Simulation summary

Within r2SCAN+rVV10, amorphous Si$_{0.733}$C$_{0.267}$:H (14 at.% H, density 2.222 g/cm³) (remark: a learned potential made the glass; this method failed its lab check; its conductivities tend to be low) is found to have an Allen-Feldman thermal conductivity at 300 K of 0.666 W/m·K and a thermal diffusivity at 300 K of 0.379 mm²/s. amorphous Hf-Al-Ta-O (cation ratio Hf:Al:Ta = 51:29:20) was studied in r2SCAN+rVV10 (remark: a learned potential made the glass; this method failed its lab check; its conductivities tend to be low), where its Allen-Feldman thermal conductivity at 300 K equals 0.769 W/m·K and its thermal diffusivity at 300 K equals 0.319 mm²/s. Within r2SCAN+rVV10, amorphous germanium-tellurium-selenium (30 at.% Ge, 57 at.% Te and 13 at.% Se) (remark: a learned potential made the glass; this method failed its lab check; its conductivities tend to be low) is found to have an Allen-Feldman thermal conductivity at 300 K of 0.133 W/m·K and a thermal diffusivity at 300 K of 0.110 mm²/s. amorphous B45N29H26 at 2.031 g/cm³ was studied in r2SCAN+rVV10 (remark: a learned potential made the glass; this method failed its lab check; its conductivities tend to be low), where its Allen-Feldman thermal conductivity at 300 K equals 1.10 W/m·K and its thermal diffusivity at 300 K equals 0.526 mm²/s. Within r2SCAN+rVV10, amorphous Ta-Al-Y-O (cation ratio Ta:Al:Y = 71:17:12) (remark: a learned potential made the glass; this method failed its lab check; its conductivities tend to be low) is found to have an Allen-Feldman thermal conductivity at 300 K of 0.685 W/m·K and a thermal diffusivity at 300 K of 0.313 mm²/s. Within r2SCAN+rVV10, amorphous Zr50Ti39Nb11 oxide (remark: a learned potential made the glass; this method failed its lab check; its conductivities tend to be low) is found to have an Allen-Feldman thermal conductivity at 300 K of 1.05 W/m·K and a thermal diffusivity at 300 K of 0.417 mm²/s. amorphous Si$_{19.8}$Al$_{8.8}$Y$_{8.1}$O$_{60.2}$N$_{3.2}$ was studied in r2SCAN+rVV10 (remark: a learned potential made the glass; this method failed its lab check; its conductivities tend to be low), where its Allen-Feldman thermal conductivity at 300 K equals 0.829 W/m·K and its thermal diffusivity at 300 K equals 0.414 mm²/s. amorphous Hf-Zr-Y-Sc-O (cation ratio Hf:Zr:Y:Sc = 36:28:20:16) was studied in r2SCAN+rVV10 (remark: a learned potential made the glass; this method failed its lab check; its conductivities tend to be low), where its Allen-Feldman thermal conductivity at 300 K equals 0.895 W/m·K and its thermal diffusivity at 300 K equals 0.358 mm²/s. Within r2SCAN+rVV10, amorphous germanium-antimony-tellurium-sulfur (9 at.% Ge, 15 at.% Sb, 56 at.% Te and 20 at.% S) (remark: a learned potential made the glass; this method failed its lab check; its conductivities tend to be low) is found to have an Allen-Feldman thermal conductivity at 300 K of 0.133 W/m·K and a thermal diffusivity at 300 K of 0.111 mm²/s. amorphous germanium-selenium (15 at.% Ge and 85 at.% Se) was studied in r2SCAN+rVV10 (remark: a learned potential made the glass; this method failed its lab check; its conductivities tend to be low), where its Allen-Feldman thermal conductivity at 300 K equals 0.131 W/m·K and its thermal diffusivity at 300 K equals 0.102 mm²/s. Within r2SCAN+rVV10, amorphous C:H (44 at.% H, density 2.476 g/cm³) (remark: a learned potential made the glass; the glass is under strong stress; this method failed its lab check; its conductivities tend to be low) is found to have an Allen-Feldman thermal conductivity at 300 K of 1.51 W/m·K and a thermal diffusivity at 300 K of 0.766 mm²/s. amorphous La-Mg-O (cation ratio La:Mg = 75:25) was studied in r2SCAN+rVV10 (remark: a learned potential made the glass; this method failed its lab check; its conductivities tend to be low), where its Allen-Feldman thermal conductivity at 300 K equals 0.747 W/m·K and its thermal diffusivity at 300 K equals 0.350 mm²/s. amorphous germanium-silicon-tellurium (27 at.% Ge, 37 at.% Si and 36 at.% Te) was studied in r2SCAN+rVV10 (remark: a learned potential made the glass; this method failed its lab check; its conductivities tend to be low), where its Allen-Feldman thermal conductivity at 300 K equals 0.172 W/m·K and its thermal diffusivity at 300 K equals 0.128 mm²/s. amorphous W-doped ZnO (20 cation % W) was studied in r2SCAN+rVV10 (remark: a learned potential made the glass; this method failed its lab check; its conductivities tend to be low), where its Allen-Feldman thermal conductivity at 300 K equals 0.618 W/m·K and its thermal diffusivity at 300 K equals 0.247 mm²/s. Within r2SCAN+rVV10, amorphous SiN$_{0.667}$ (density 2.742 g/cm³) (remark: a learned potential made the glass; this method failed its lab check; its conductivities tend to be low) is found to have an Allen-Feldman thermal conductivity at 300 K of 1.06 W/m·K and a thermal diffusivity at 300 K of 0.549 mm²/s. Within r2SCAN+rVV10, amorphous silicon-nitrogen-oxygen (47 at.% Si, 43 at.% N and 10 at.% O, density 2.589 g/cm³) (remark: a learned potential made the glass; this method failed its lab check; its conductivities tend to be low) is found to have an Allen-Feldman thermal conductivity at 300 K of 1.07 W/m·K and a thermal diffusivity at 300 K of 0.576 mm²/s.